We ran r2SCAN meta-GGA on Cs$_{3}$Sn$_{2}$(SO$_{4}$)$_{2}$Cl$_{3}$ (C2/m) and found that its average QTAIM charge of Cs is 0.91 e, its average QTAIM charge of Sn is 1.40 e, its average QTAIM charge of S is 4.05 e, its average QTAIM charge of Cl is -0.73 e and its average QTAIM charge of O is -1.43 e.
We ran r2SCAN meta-GGA on C14 TiZn2 (P63/mmc) and found that its average QTAIM charge of Ti is 1.11 e and its average QTAIM charge of Zn is -0.56 e.
We ran r2SCAN meta-GGA on La$_{2}$Cu$_{2}$Si (Cmmm) and found that its average QTAIM charge of La is 1.34 e, its average QTAIM charge of Cu is -0.68 e and its average QTAIM charge of Si is -1.31 e.
When MnNi$_{2}$Rh (I$\bar{4}$m2) is calculated with r2SCAN meta-GGA, the average QTAIM charge of Mn is 0.77 e, the average QTAIM charge of Ni is -0.09 e and the average QTAIM charge of Rh is -0.59 e.
We ran r2SCAN meta-GGA on Co6Zn2CN (P4/mmm) and found that its average QTAIM charge of Co is 0.33 e, its average QTAIM charge of Zn is 0.28 e, its average QTAIM charge of C is -1.19 e and its average QTAIM charge of N is -1.37 e.
We ran r2SCAN+rVV10 on FeC$_{6}$O$_{2}$N$_{6}$H$_{8}$ (C2/m) and found that its average QTAIM charge of Fe is 1.59 e, its average QTAIM charge of C is 1.31 e, its average QTAIM charge of O is -1.21 e, its average QTAIM charge of N is -1.43 e and its average QTAIM charge of H is 0.20 e.
When Ru4Si3 (Pnma) is calculated with r2SCAN meta-GGA, the average QTAIM charge of Ru is -0.65 e and the average QTAIM charge of Si is 0.87 e.
We ran r2SCAN meta-GGA on AgAl$_{4}$ (Immm) and found that its average QTAIM charge of Ag is -0.87 e and its average QTAIM charge of Al is 0.22 e.
We ran r2SCAN meta-GGA on ThTl (Pbcm) and found that its average QTAIM charge of Th is 1.24 e and its average QTAIM charge of Tl is -1.24 e.
When Ce2S3F (Ibam) is calculated with r2SCAN meta-GGA, the average QTAIM charge of Ce is 2.07 e, the average QTAIM charge of S is -1.11 e and the average QTAIM charge of F is -0.79 e.
We ran r2SCAN meta-GGA on Ca$_{3}$Pd$_{5}$Al$_{6}$ (Pmmn) and found that its average QTAIM charge of Ca is 1.37 e, its average QTAIM charge of Pd is -2.34 e and its average QTAIM charge of Al is 1.26 e.
When K$_{3}$MoF$_{7}$ (Cm) is calculated with r2SCAN+U, the average QTAIM charge of K is 0.90 e, the average QTAIM charge of Mo is 2.61 e and the average QTAIM charge of F is -0.76 e.